Computed values

Task: estimate the r²SCAN+rVV10 result for CdCaF4 (space group No. 123).
Answer: E_form -3.41 eV per atom